{"compound": "KRbCdZn2Se4", "space_group": "Cm", "method": "DFT-PBEsol", "E_form [eV per atom]": -0.84}
{"compound": "InAlPAs", "space_group": "P-4m2", "method": "DFT-HSE06", "calculated min. direct gap [eV]": 1.812}
{"compound": "Heusler ScPd2In", "space_group": "Fm-3m", "method": "PBEsol+SOC", "electronic density of states near the Fermi level (within about 0.2 eV) [states/eV per atom]": 0.506, "average electron speed at the Fermi level [10⁵ m/s]": 6.337}
{"compound": "In2AlGaN3As", "space_group": "Cm", "method": "PET-OMat-S (machine-learned potential)", "remark": "doubtful: the cell and its end members may not have kept one structure", "excess enthalpy over a mechanical mixture of Cm In2Ga2N3As and Cm In2Al2N3As [meV per atom]": 2.275}
{"compound": "LuIr", "space_group": "P6_3/mmc", "method": "DFT-HSE06", "electronic density of states near the Fermi level (within about 0.2 eV) [states/eV per atom]": 0.501, "average electron speed at the Fermi level [10⁵ m/s]": 3.612}
{"compound": "VRh3", "space_group": "Pm-3m", "system": "-0.75% strain applied along the [111] axis", "method": "DFT-HSE06", "lowest optical phonon frequency at Γ (imaginary shown as negative) [cm⁻¹]": 120.0}
{"compound": "B2NP", "space_group": "I-42d", "method": "WC", "calculated energy gap [eV]": 2.29}
{"compound": "LaZn2Ge2", "space_group": "P-3m1", "method": "DFT-HSE06", "remark": "without LO-TO splitting", "highest phonon wavenumber at q = 0 (without LO–TO splitting) [cm⁻¹]": 198}
{"compound": "In3Ga2AsSb4", "space_group": "R3m", "system": "uniaxially strained by -2.25% along [0001], zero transverse strain", "method": "PET-OMAD-S (machine-learned potential)", "lowest optical phonon frequency at Γ (imaginary shown as negative) [cm⁻¹]": 24.58}
{"compound": "V7Ge", "space_group": "Pm-3", "method": "DFT-r2SCAN", "Poisson's ratio νH in the Hill approximation": 0.294, "polycrystalline longitudinal elastic wave velocity vl [km s⁻¹]": 6.882, "transverse sound velocity vt of the polycrystalline aggregate [km s⁻¹]": 3.716, "elastic Debye temperature θD [K]": 521.0}
{"compound": "Sn3SeS5", "space_group": "R3", "method": "optPBE-vdW", "E_form [eV per atom]": -0.48}
{"compound": "RhCu7", "space_group": "Fm-3m", "method": "DFT-PBEsol", "remark": "without LO-TO splitting", "highest phonon wavenumber at q = 0 (without LO–TO splitting) [cm⁻¹]": 283}
{"compound": "CdHg3ZnS5", "space_group": "R3m", "method": "evGW@r²SCAN", "calculated min. direct gap [eV]": 0.853}
{"compound": "chalcopyrite AgAlSe2", "space_group": "I-42d", "method": "B1WC", "remark": "without LO-TO splitting", "highest phonon wavenumber at q = 0 (without LO–TO splitting) [cm⁻¹]": 365}
{"compound": "alpha-PbO2-type SnO2", "space_group": "Pbcn", "method": "r²SCAN+D3(BJ)-ATM", "remark": "without LO-TO splitting", "highest phonon wavenumber at q = 0 (without LO–TO splitting) [cm⁻¹]": 750, "observed": "SnO2 (rutile, P42/mnm): highest zone-centre phonon 782 cm⁻¹ (single crystal, B2g)"}
{"compound": "PdGa", "space_group": "Pm-3m", "method": "DFT-PBEsol", "electronic density of states near the Fermi level (within about 0.2 eV) [states/eV per atom]": 0.333, "average electron speed at the Fermi level [10⁵ m/s]": 8.810}
{"compound": "Ta3Cr2", "space_group": "I4/mmm", "method": "HSEsol", "calculated energy gap [eV]": 0.00}
{"compound": "Zr2GaSb3", "space_group": "P-4m2", "method": "DFT-PBEsol", "remark": "without LO-TO splitting", "highest phonon wavenumber at q = 0 (without LO–TO splitting) [cm⁻¹]": 206}
{"compound": "TiS2", "space_group": "P6_3mc", "method": "r²SCAN+D3(BJ)", "length of lattice vector a [Å]": 3.404, "cell length c [Å]": 11.61, "calculated density [g cm⁻³]": 3.192, "average nearest-neighbour interatomic distance [Å]": 2.415, "smallest first-neighbour distance of sulfur [Å]": 2.414, "maximum first-shell S–neighbour separation r_max [Å]": 2.418, "observed": "TiS2 (CdI2 type, P-3m1): density 3.242 g/cm³ (single crystal, measured density)"}
{"compound": "GaAl2N3", "space_group": "Imm2", "system": "uniaxially strained by +1.5% along [001], zero transverse strain", "method": "DFT-r2SCAN", "average nearest-neighbour interatomic distance [Å]": 1.906, "smallest first-neighbour distance of gallium [Å]": 1.957, "maximum first-shell Ga–neighbour separation r_max [Å]": 1.971}
{"compound": "Ti3RuZnCd", "space_group": "I4/mmm", "method": "DFT-HSE06", "calculated energy gap [eV]": 0.00}
{"compound": "Au4Se4IBr3", "space_group": "P1", "method": "DFT-PBEsol", "lowest optical phonon frequency at Γ (imaginary shown as negative) [cm⁻¹]": 20.74}
{"compound": "Sn3O4", "space_group": "P21/c", "system": "+2% uniaxial strain along [001]", "method": "rVV10", "lowest optical phonon frequency at Γ (imaginary shown as negative) [cm⁻¹]": 71.40}
{"compound": "Ag3AuS2", "space_group": "R32", "method": "DFT-HSE06", "calculated min. direct gap [eV]": 2.386}